First-principles data

According to HSE06 hybrid DFT, InLiN₄Si₂ (space group I4̄, No. 82) (temperature: 300) has a phonon thermal conductivity along c at 300 K from Boltzmann transport calculations with the HSE06 hybrid functional of 32.46 W m⁻¹ K⁻¹.

According to r2SCAN meta-GGA, Cu2Ga4Te7 (space group C2) (temperature: 300) has a lattice thermal conductivity κL in the c direction at 300 K from the phonon BTE with the r2SCAN functional of 5.43 W m⁻¹ K⁻¹.

According to r2SCAN meta-GGA, the (112) surface plane of Ba₂FKO₄Si (space group I4/mcm, No. 140) has an E_surf of 0.65 J/m2.

At the Boltzmann equation in PET-OMat, on a structure that the potential relaxed and DFT didn't level, AuFeO₂ (space group R3̄m, No. 166) (temperature: 300, grain: 50) shows a coherence (tunnelling) conductivity normalised to total κL at 300 K (BTE, MLIP force constants) of 0.51 %, a MLIP-BTE ratio of four-phonon to total scattering for heat-conducting modes at T = 300 K of 15.6 %, a κ-weighted median phonon MFP (MLIP, BTE, 300 K) of 96.6 nm, an a-axis lattice thermal conductivity at 300 K (BTE, machine-learned potential) of 16.62 W m⁻¹ K⁻¹, a lattice thermal conductivity along the b axis at 300 K from the Boltzmann transport equation with a machine-learning potential of 16.62 W m⁻¹ K⁻¹ and a lattice thermal conductivity along the c axis at 300 K (BTE, MLIP) of 35.18 W m⁻¹ K⁻¹.

According to r2SCAN meta-GGA, BCu₂PmS₄ (space group P3₁21, No. 152) has an elastic shear modulus of 47 GPa and a Young's modulus E of 121 GPa.

At the HSEsol level, AgP₃Si₂ (space group Cmc2₁, No. 36) shows a mean atomic volume of 19.0 Å^3/atom.

According to r2SCAN meta-GGA, Ca3MgGeN4 (space group Pnna) has an elastic shear modulus of 53 GPa and a Young's modulus E of 132 GPa.

According to r2SCAN meta-GGA, Al₂MgP₄Si (space group Cm, No. 8) has a heat of formation of -0.63 eV/atom.

At the r2SCAN meta-GGA level, MgN₁₄Sc₃Ti₉ (space group R3, No. 146) shows a transparency bandwidth above the lowest plasmon energy of 0.00 eV, a bandwidth of hyperbolic dispersion of 0.00 eV, a chroma C* of 7, a color coordinate L* of 58, an a* value of -6 and a CIE b* of -2.

According to HSE06 hybrid DFT, O₆TiTl₂W (space group Imma, No. 74) has a calculated energy gap of 0.39 eV.

At the G0W0@r2SCAN, with spin-orbit coupling where it matters, averaged at 300 K, over all directions level, Ca₃Ge₂O₁₄SbTeY (space group Pmna, No. 53) (start: r²SCAN, carriers: holes) shows an average hole effective mass (G0W0) of 2.23 m0.

In the lab, SrO (Fm-3m) shows a band gap of 5.77 eV. According to HSE06 hybrid DFT, SrO (strontium monoxide) (space group P6₃/mmc, No. 194) has a calculated energy gap of 4.83 eV.

At the G0W0@r2SCAN level, HgMgSn (space group F4̄3m, No. 216) shows a G0W0 electron lifetime at 2 eV of 8.3 fs, an inelastic mean free path (IMFP) of 2 eV electrons from G₀W₀ of 6.6 nm, an inelastic mean free path (IMFP) of 5 eV electrons from G₀W₀ of 2.6 nm, a G0W0 hole lifetime at 2 eV of 7.8 fs and a G0W0 hole inelastic mean free path at 2 eV of 6.7 nm.

At the Boltzmann equation in PET-MAD, on a structure that the potential relaxed and DFT didn't level, As₁₂Ru₄Th (space group Im3̄, No. 204) (temperature: 300, grain: 50) shows a direction-averaged lattice thermal conductivity at 300 K from the phonon BTE with a machine-learning interatomic potential of 3.59 W m⁻¹ K⁻¹, a MLIP-BTE lattice thermal conductivity κL in the best-conducting direction at 300 K of 3.59 W m⁻¹ K⁻¹, a lowest directional lattice thermal conductivity at 300 K from the Boltzmann transport equation with a machine-learning interatomic potential of 3.59 W m⁻¹ K⁻¹, a lattice thermal conductivity anisotropy ratio κ_max/κ_min at 300 K (BTE, machine-learned potential) of 1.00, an orientation-averaged phonon thermal conductivity at 300 K excluding phonon-isotope scattering (BTE with MLIP force constants) of 3.63 W m⁻¹ K⁻¹ and an average phonon broadening relative to mode frequency at 300 K from the BTE with a machine-learning force field of 1.08 %.

At the r2SCAN with independent particles and HSE06's gap level, CuSbTeS (space group P3m1) shows a variation of the optical absorption onset with polarisation of 0.15 eV, an ε∞ (IPA) of 20.32, a theoretical maximum solar cell efficiency for a film 30 nm thick of 22.3 % and an optical absorption coefficient α at 589 nm of 90.02 per μm.

At the r2SCAN meta-GGA level, the (101̄0) surface plane of Al₃O₆Pt₇ (space group P3̄m1, No. 164) shows an E_surf of 1.63 J/m2.

At the r2SCAN meta-GGA level, LaSb₃Se₂Te₇ (space group R3m, No. 160) shows a calculated energy gap of 0.33 eV.

At the r2SCAN meta-GGA level, CHfLuPb (space group P6₃mc, No. 186) shows an electrical resistivity due to phonon scattering at 300 K in the direction of highest conductivity, calculated with r²SCAN of 11.25 μΩ-cm, a maximum-to-minimum directional resistivity ratio from the r²SCAN functional of 12.95, a phonon contribution to the resistivity at 77 K (Ziman formula, r2SCAN meta-GGA) of 2.61 μΩ-cm, a temperature coefficient of the phonon-limited resistivity at 300 K in r2SCAN of 0.386 % per K, a Drude momentum relaxation time at T = 300 K calculated with r²SCAN of 19.5 fs and an intraband plasma energy at the r2SCAN level of 3.93 eV.

At the r2SCAN meta-GGA level, AgScTe₂ (space group P4̄2₁m, No. 113) shows a phonon thermal conductivity κph in the direction where it is highest, from the Boltzmann equation with r2SCAN at 300 K of 1.10 W m⁻¹ K⁻¹.

According to r2SCAN meta-GGA, the (110) surface plane of MoO₆Pb₃ (space group Cmc2₁, No. 36) has a VBM depth below vacuum of 5.66 eV.

According to the Boltzmann equation for a metal (on r2SCAN's electron-phonon coupling, with PBEsol's spin-orbit correction), C₃NTh₄ (space group R3̄m, No. 166) (spin-orbit: if heavy) has a resistivity due to electron-phonon scattering at 300 K of 65.02 μΩ-cm, a lowest principal value of ρe-ph at 300 K from r2SCAN with any correction for spin-orbit interaction of 54.43 μΩ-cm, a ρ_max/ρ_min over directions (r2SCAN, SOC-corrected where applicable) of 1.96, an electron mean free path λ (300 K) of 4.5 nm, a τ_Drude (300 K, r2SCAN, SOC-corrected where applicable) of 7.5 fs and a ρ(300 K) for 8 nm × 8 nm wire (r2SCAN, SOC-corrected where applicable) of 80.9 μΩ-cm.

At the r2SCAN meta-GGA level, Mg3Pt3Ge4 (space group Im-3m) shows a heat of formation of -0.54 eV/atom.

At the r2SCAN+rVV10 level, Al₃N₄Y (space group Cm, No. 8) shows a compression modulus of 170 GPa.

According to r2SCAN meta-GGA, the (221) surface plane of Ir₂OsTi (space group P4/mmm, No. 123) has a work function φ of 4.68 eV.